First-principles data

Compound	Case	Functional	Remark	Result
amorphous In-Zn-O with In:Zn = 5:1	O atom (bonded to 4 In at 2.11 to 2.26 Å), defect-free, quenched sample 2	r2SCAN with semicore states	such values missed their lab check; a learned potential made the glass; the sign means little, as η is near 1	quadrupole coupling C_Q of ¹⁷O -2.30 MHz
bare Mo(110)	N atom (in C8H24N4Ta; bonded to 2 C and Ta; one of 2 alike) of reacted Ta(NMe2)5 (split into C8H24N4Ta (on Mo) and C2H6N (on Mo)), coverage 0.89 per nm²	RPBE ΔSCF on r2SCAN+rVV10 geometries	not checked against measurements; other products may be lower; the hole is probably overscreened in this small cell; a charge-transfer final state, so the main line may lie higher	core-level N 1s binding-energy shift (relative to N bonded to 2 C and Ta in gaseous Ta(NMe2)5, the mean over its unlike such atoms, after adding the adsorbate-free surface's work function) -0.30 eV
aqueous conversion of [V(OH)3(H2O)3] (octahedral, triplet) to [V(OH)3(H2O)2] (trigonal bipyramidal, triplet)	balanced by liquid water	ωB97M-V/SMD//B3LYP-D4 with 12 explicit outer waters and a learned potential's vibrations	not checked against measurements; unsure by about 10 kJ/mol	standard Gibbs energy change at 25 °C 19.0 kJ/mol
amorphous Ga-Zn-O with Ga:Zn = 1:2	Ga atom (bonded to 4 O at 1.78 to 1.88 Å), defect-free, quenched sample 2	DFT-r2SCAN	such values missed their lab check; a learned potential made the glass	quadrupole coupling C_Q of ⁷¹Ga 26.5 MHz; field-gradient asymmetry η 0.63
β-Si3N4(0001) with 6.0 OH and 6.0 NH per nm²	reaction O-H* + HfCl4 → O-HfCl3* + HCl at a full inhibitor layer of bis(dimethylamino)dimethylsilane (bound by SiMe2(NMe2)2 + H* → SiC4H12N* + C2H7N; 2.0 per nm²), 1.50 nm² cell, gas at 10 Pa	transition-state theory on ωB97M-V//r2SCAN+rVV10	not checked against measurements; the slab has a lower form; with estimated vibrations	Arrhenius activation energy of the reaction from the adsorbed state (250 °C) 1.35 eV; log10 of the rate constant of the reaction from the adsorbed state in s⁻¹ (250 °C) 0.1; log10 of the reverse rate constant in s⁻¹ (250 °C) 10.1; log10 of the reaction probability per collision (250 °C) -8.8
SiCl3 adsorbed on C54-TiSi2(111) with Si termination	-	rev-vdW-DF2	-	net Bader charge on the adsorbate -0.54 e; work function change on adsorption (one adsorbate per 1.36 nm²) 0.67 eV; highest harmonic wavenumber of the adsorbate 461 cm-1
the gas-phase dissociative electron attachment e⁻ + SnMe3(NEt2) → SnMe3 + NEt2⁻	-	ωB97M-V//ωB97X-D3(BJ)	not checked against measurements	thermochemical threshold energy at 0 K 2.04 eV
oxidative addition RhCl(CO)2(g) + CH4(g) → RhH(CH3)Cl(CO)2(g)	-	PW6B95-D3(BJ)//ωB97X-D3(BJ)	the same calculation in ωB97M-V missed its lab check on activation energies	activation enthalpy at 298 K (from separated reactants, singlet path) 72.4 kJ/mol